alpha-cristobalite-like carbon dioxide (P4_12_12, No. 92), (100) facet, t_film = 4.1 Å by DFT-PBE → surface energy per unit area -1.1 J m-2
Hf2ZrTiSi8 (Pm), neutral Ti-on-Hf antisite (site 2 of 2), 24-atom cell by DFT (LDA) → density of states N(E) averaged over approximately EF ± 0.4 eV 0.265 states/eV per atom
copper aluminum ditelluride (R-3m, No. 166), Zn dopant on a Cu site (Zn_Cu), substituted fraction x = 1/7 by DFT-PBEsol → length of lattice vector a 3.966 Å, lattice parameter c 19.30 Å, avg. dopant–NN distance (6 neighbors) 2.819 Å, ΔV/V (per-atom volumes) 1.037 %
niobium phosphide (P-6m2, No. 187), neutral P vacancy (V_P), supercell size: 36 atoms by DFT-PBEsol → density of states N(E) averaged over approximately EF ± 0.4 eV 0.358 states/eV per atom
HfS2Se2Sn (P2/m, No. 10), nanosheet, 3-layer slab by r2SCAN+rVV10 → work function Φ 6.2 eV
tetragonal AuCl3Cs perovskite (I4/mmm, No. 139), neutral O at an interstitial site (O_i), 30-atom cell, μi = μi(pure element) by SevenNet-0 (machine-learned potential) → ΔEf 1.1 eV
LiBiSeTe (Pmn21), (100) surface, 4.4 Å film by DFT-r2SCAN → ionisation energy 5.1 eV
AsLiRh2 (Fm-3m, No. 225), (110) facet, t_film = 6.2 Å by DFT (LDA) → theoretical band gap 0.0 eV
AlAs5Ga3In2Sb (Cm, No. 8), Cd dopant on an In site (Cd_In) (next to 2 As and 2 Sb), substituted fraction x = 1/6 by PBE+D3(BJ) → theoretical HOMO-LUMO energy gap ΔEHL 0.000 eV
2H-tungsten diselenide, neutral W vacancy (V_W), supercell size: 24 atoms by PBE+D3(BJ) (remark: doubtful: the moment doesn't fit the electron count, so bands are partly filled on this k-mesh) → net magnetic moment of the simulation cell (spin only) 0.751 μ_B, largest single-site spin moment (m_max) 0.106 μ_B
CuPt-ordered GaP0.5As0.5 (R3m, No. 160), (11-20) facet, t_film = 7.8 Å by DFT-r2SCAN (remark: doubtful: it includes the strain energy of another functional's geometry) → surface energy per unit area 0.8 J m-2
potassium tetrafluoroaluminate (I-4m2, No. 119), (100) facet, t_film = 18.3 Å by DFT-PBE → theoretical band gap 6.1 eV